Calculated properties

Hf₂CrAl [P4/mmm]; r2SCAN; absorption cross section per unit volume of a small sphere in water from 400 to 700 nm 7.9 μm²/μm³; absorption cross section per unit volume of a small sphere in water from 700 to 1350 nm 3.5 μm²/μm³
Ba₃Pd₄Sn₂ [C2/m]; r2SCAN; absorption cross section per unit volume of a small sphere in water from 400 to 700 nm 23 μm²/μm³; absorption cross section per unit volume of a small sphere in water from 700 to 1350 nm 7.5 μm²/μm³
Pt₄Cu₃Al₂ [P3̄m1]; r2SCAN; absorption cross section per unit volume of a small sphere in water from 400 to 700 nm 23 μm²/μm³; absorption cross section per unit volume of a small sphere in water from 700 to 1350 nm 4.4 μm²/μm³
LaPtAl [Pbcm]; r2SCAN; absorption cross section per unit volume of a small sphere in water from 400 to 700 nm 18 μm²/μm³; absorption cross section per unit volume of a small sphere in water from 700 to 1350 nm 5.0 μm²/μm³